5-layer stack of MoS2 in AbA BcB CaC BcB CbC stacking, anion positions in capital letters, lowest atomic plane first by HSE06 on r²SCAN+rVV10 geometries (remark: not checked against measurements) → VBM at Γ relative to the vacuum level above -5.734 eV, layer-resolved VBM weight (layer 1, numbered bottom to top) 4 %, layer-resolved VBM weight (layer 2, numbered bottom to top) 25 %, layer-resolved VBM weight (layer 3, numbered bottom to top) 43 %, layer-resolved VBM weight (layer 4, numbered bottom to top) 24 %, layer-resolved VBM weight (layer 5, numbered bottom to top) 4 %
a parallel bilayer of CdI2-type PbCl2 on InSe in AbbA BcA stacking, sites lettered from the bottom, anions in capitals, strained to a common lattice by optB86b-vdW (remark: not checked against measurements) → VB edge position relative to E_vac on the upper side -5.954 eV, E_CBM w.r.t. the vacuum above the top surface -4.637 eV
a 4-layer stack of MoSe2 in AbA CaC BcB CbC stacking, sites lettered from the bottom, anions in capitals by rev-vdW-DF2 (remark: not checked against measurements) → VB edge position relative to E_vac on the upper side -5.195 eV, E_CBM w.r.t. the vacuum above the top surface -4.276 eV
monolayer H-MoTe2 on a polar monolayer of CuInP2S6, √3×√3 on 1×1 cells, rotated by 30°, the polar layer strained to fit, the polar layer's dipole towards H-MoTe2, which lies on its side with the Cu by optB86b-vdW (remark: not checked against measurements) → VB edge position relative to E_vac on the upper side -5.044 eV, E_CBM w.r.t. the vacuum above the top surface -4.079 eV
4-layer stack of H-MoTe2 in AbA BcB CbC BaB stacking, anion positions in capital letters, lowest atomic plane first by rev-vdW-DF2 with spin-orbit coupling (remark: not checked against measurements) → valence band maximum at the K point with respect to the top-surface vacuum level -4.955 eV, layer-resolved VBM weight (layer 1, numbered bottom to top) 0.00 %, layer-resolved VBM weight (layer 2, numbered bottom to top) 0.00 %, layer-resolved VBM weight (layer 3, numbered bottom to top) 2 %, layer-resolved VBM weight (layer 4, numbered bottom to top) 98 %, energy of the conduction band bottom at 0.60 of the Γ-to-K line with the top-side vacuum level set to zero -4.204 eV
AbC BcA stacking configuration of the parallel PtSe2-on-HfS2 bilayer, registry given bottom first, anions in caps, strained to a shared lattice constant a by LDA (remark: not checked against measurements) → VB edge position relative to E_vac on the upper side -5.773 eV, E_CBM w.r.t. the vacuum above the top surface -5.301 eV
5-layer stack of BN in Ab Ca Bc Ca Ab stacking, anion positions in capital letters, lowest atomic plane first by LDA (remark: not checked against measurements) → VB edge position relative to E_vac on the upper side -5.886 eV, E_CBM w.r.t. the vacuum above the top surface -1.826 eV
a bilayer of α-In2Se3 (fourfold side down) on α-In2Se3 (fourfold side up) in AcBbA BcCaB stacking, under a vertical pressure of 4 GPa, sites lettered from the bottom, anions in capitals by HSE06 on r²SCAN+rVV10 geometries (remark: not checked against measurements; a layer's own planes slip at some shifts, so it may keep its form only by symmetry) → top of the valence band at 0.33 of the distance from Γ to M referred to the vacuum level above -7.030 eV, layer-resolved VBM weight (layer 1, numbered bottom to top) 42 %, layer-resolved VBM weight (layer 2, numbered bottom to top) 57 %, CBM energy at the Γ point referenced to the top-surface vacuum level -5.729 eV, CBM weight on layer 1 from the bottom 46 %, CBM weight on layer 2 from the bottom 54 %